Q: What does DFT-r2SCAN give for an extra Bi atom in amorphous WSi2 (relaxed from the largest voids, mean over sites) (remark: a learned potential made the glass)?
A: The q_Bader(Bi) at the energy minimum is 0.19 e, the atoms-in-molecules (AIM) volume of Bi at its stable site is 21.8 Å3, the on-site magnetic moment of bismuth in its relaxed configuration is 0 μB and the shortest Bi–X distance (X = any atom), relaxed geometry is 2.69 Å.

Q: What does DFT-r2SCAN give for an extra Bi atom in amorphous TaB2 (relaxed from the largest voids, mean over sites) (remark: a learned potential made the glass)?
A: The net Bader charge on Bi at the saddle point of the lowest-barrier jump is -0.01 e, the volume enclosed by the zero-flux surfaces around Bi at the lowest-barrier hop's saddle point is 20.2 Å3, the magnetic moment on Bi at the transition state for the lowest-energy-barrier hop is 0 μB and the d_min(Bi–X), X = any atom, at the lowest-energy-barrier saddle point is 2.22 Å.